formula	symmetry	case	method	remark	result	experiment
triclinic Hf3Zr2S6Te4	P1	neutral Te vacancy (site 3 of 4), 30-atom supercell	r²SCAN+D3(BJ)	-	mean outward shift of the defect site's first shell of neighbours 0.212 Å; largest shift of a host atom 0.264 Å	-
chalcopyrite AgInSe2	I-42d	Mo substituting for In, 1 in 8	HSE06	-	computed widest gap near the Fermi level 0.221 eV; net spin moment of the cell 1.001 μB; largest spin moment on one atom 0.836 μB	undoped AgInSe2 (chalcopyrite, I-42d): band gap = 1.24 eV
orthorhombic InNiO3(001) slab	Pnma	10.2 Å slab	r²SCAN+rVV10	-	density of states within about 0.2 eV of the Fermi level 0.158 states/eV per atom; spin polarisation near the Fermi level 98.95 %; largest spin moment on one atom 0.938 μB	-
SrScSn	P4/nmm	-	LDA	doubtful: it includes the strain energy of another functional's geometry	formation energy -0.60 eV/atom	-
monoclinic IrNiSe4	C2/m	neutral Ir vacancy, 36-atom supercell	HSE06+D3(BJ)	-	density of states within about 0.4 eV of the Fermi level 0.291 states/eV per atom	-
tetragonal TiNi2Si3(101) slab	I4/mmm	7.3 Å slab	r²SCAN+rVV10	-	work function 4.62 eV	-
tetragonal LuScCu2O2Se2	P4mm	neutral Cu vacancy, 32-atom supercell	r²SCAN	-	computed widest gap near the Fermi level 1.606 eV; computed gap between filled and empty levels 0.000 eV	-
orthorhombic Ti4Co3Ni	Amm2	-	r²SCAN+rVV10	-	formation energy -0.32 eV/atom	-
KTlTe2	I4/mcm	In substituting for Tl, 1 in 8	HISS	-	computed widest gap near the Fermi level 1.146 eV; computed gap between filled and empty levels 1.146 eV	-
orthorhombic MgInBi	Pnma	-	r²SCAN	-	formation energy -0.13 eV/atom	-
Mg2Cd3S5	Imm2	(010) surface, 10.2 Å film	PBEsol	-	electron affinity 3.98 eV	-
monoclinic YHSe2	P2_1/m	2D sheet, 2 ML	vdW-DF2	-	electron affinity 4.24 eV	-
MoSi2-type Ti2Pd	I4/mmm	Ti-site Hf, 1 out of 18	r²SCAN	-	substitution energy 0.10 eV	-
rhombohedral Ti5RuAlC3	R3m	C-site N (site 3 of 3), 1 out of 12	PBEsol	-	density of states within about 0.4 eV of the Fermi level 0.461 states/eV per atom	-
hexagonal YPd2Al	P6_3/mmc	neutral Y-on-Al antisite, pure-element reservoirs, 32-atom supercell	LAK	doubtful: it includes the strain energy of another functional's geometry	formation energy 1.43 eV	-
As3Se2	R-3m	neutral As vacancy (3-fold site), 35-atom cell, As-rich	LDA	doubtful: it relaxed to a cell whose proportions differ from the given one's by over 8%	formation energy 1.00 eV	-
cubic Ca4Al6O13 (tetracalcium trialuminate)	I-43m	Al-site Ti, 1 out of 12	MACE-MPA-0 (machine-learned potential)	-	substitution energy 0.54 eV	-
tetragonal SrRhGa3	I4mm	neutral Rh vacancy, pure-element reservoirs, 25-atom supercell	HSE06	doubtful: it includes the strain energy of another functional's geometry	formation energy 1.92 eV	-
monoclinic MgSn4Se5	C2/m	Se-site I (site 2 of 3), 1 out of 15	PBEsol	-	substitution energy 0.55 eV	-
Au2Cu2Sn	P4/mbm	neutral Cu vacancy, 30-atom cell, from the pure elements	PET-OMat-S (machine-learned potential)	-	formation energy 0.17 eV	-
rhombohedral Na2YTlBr6	R3	Tl-site Co, 1 out of 4	optB88-vdW	-	net spin moment of the cell 2.003 μB; largest spin moment on one atom 1.877 μB	-
rhombohedral Pd4GeSe8	R-3m	neutral H in an interstitial position, 26-atom supercell	HSE06	-	density of states within about 0.4 eV of the Fermi level 0.314 states/eV per atom	-
orthorhombic Co2NiCuAl4	Amm2	neutral Al vacancy (site 2 of 2), 32-atom supercell	r²SCAN	-	mean outward shift of the defect site's first shell of neighbours -0.031 Å; largest shift of a host atom 0.185 Å	-
monoclinic Mg2Ir2Si	C2/m	Ir-site Au, 1 out of 12	r²SCAN	-	lattice constant a 8.611 Å; lattice constant b 8.636 Å; lattice constant c 4.387 Å; mean distance from the doped site to its 9 nearest neighbours 2.794 Å; change in volume per atom 0.490 %	-
orthorhombic CaZnIn4(110) slab	Cmcm	4.3 Å slab	r²SCAN	-	mean distance to the nearest neighbour 2.818 Å; distance between the film's outermost nuclei 3.215 Å; shortest distance between two atoms 2.694 Å	-
orthorhombic platinum silicide(110) slab	Pnma	7.6 Å slab	r²SCAN	-	work function 4.86 eV	PtSi (Pnma): work function = 5.4 eV (300 K)
Ba3Ga2Si4	C2/m	(110) surface, 7.9 Å film	r²SCAN+SOC	doubtful: it includes the strain energy of another functional's geometry	surface energy 0.66 J/m2	-
tetragonal Sr2CaAu2	P4/mbm	Ca-site Ta, 1 out of 6	r²SCAN+SOC	doubtful: it includes the strain energy of another functional's geometry	substitution energy 3.38 eV	-
tetragonal VNi2Si3	P-4m2	neutral Si vacancy (site 3 of 3), 24-atom supercell	PBEsol+DMFT	-	largest lasting moment of a d shell in the paramagnet 0.876 μB; largest instantaneous moment of a d shell 2.038 μB	-
Al5NAs4	Cm	(010) surface, 7.7 Å film	WC	-	electron affinity 4.07 eV	-
AgCu2I4	I-4	-	PBEsol	-	density of states within about 0.4 eV of the Fermi level 0.692 states/eV per atom	-
tetragonal SrCa2Ga2(100) slab	I4/mmm	9.7 Å slab	HSEsol	-	computed band gap 0.00 eV	-